First-principles data

r²SCAN+rVV10 gives monoclinic barium cerium neptunium sulfide Ba2CeNpS6 in P21/c a field gradient Vzz (Ba) of -4.50 ×10²¹ V/m², a field gradient's asymmetry (Ba) of 0.22, a quadrupole coupling size (Ba) of 25.7 MHz and a highest NQR line (Ba) of 12.9 MHz.

DFT (r2SCAN) gives orthorhombic Ta-Nb-Al compound Ta6Nb5Al in Immm a field gradient Vzz (Al) of -0.33 ×10²¹ V/m², a field gradient's asymmetry (Al) of 0.91, a quadrupole coupling size (Al) of 1.18 MHz and a highest NQR line (Al) of 0.316 MHz.

r²SCAN+rVV10 predicts that monoclinic C10H18Cl4N4O2W in C2/c has a field gradient Vzz (W) of -42.0 ×10²¹ V/m², a field gradient's asymmetry (W) of 0.03, a field gradient Vzz (O) of -18.7 ×10²¹ V/m², a field gradient's asymmetry (O) of 0.90, a quadrupole coupling size (O) of 11.6 MHz and a highest NQR line (O) of 3.11 MHz.

DFT (r2SCAN) gives cubic yttrium scandium sulfide Y6ScS8 in Fm-3m a field gradient Vzz (Y) of -0.71 ×10²¹ V/m², a field gradient's asymmetry (Y) of 0.06 and a field gradient Vzz (Sc) of 0.00 ×10²¹ V/m².

r²SCAN+rVV10 gives monoclinic FrEuPS4 in P21/m a field gradient Vzz (Fr) of 15.0 ×10²¹ V/m², a field gradient's asymmetry (Fr) of 0.67, a field gradient Vzz (Eu) of -8.91 ×10²¹ V/m², a field gradient's asymmetry (Eu) of 0.54, a quadrupole coupling size (Eu) of 195 MHz and a highest NQR line (Eu) of 55.5 MHz.

r²SCAN+rVV10 predicts that orthorhombic La4P3Se in Cmmm has a field gradient Vzz (Se) of -0.97 ×10²¹ V/m² and a field gradient's asymmetry (Se) of 0.85.

r²SCAN+rVV10 predicts that monoclinic BaHI2 in C2/m has a field gradient Vzz (Ba) of 4.26 ×10²¹ V/m², a field gradient's asymmetry (Ba) of 0.07, a quadrupole coupling size (Ba) of 24.3 MHz, a highest NQR line (Ba) of 12.2 MHz, a field gradient Vzz (H) of 2.98 ×10²¹ V/m² and a field gradient's asymmetry (H) of 0.08.

DFT (r2SCAN) gives monoclinic AgCO2N6 in P2/c a field gradient Vzz (C) of -1.15 ×10²¹ V/m² and a field gradient's asymmetry (C) of 0.62.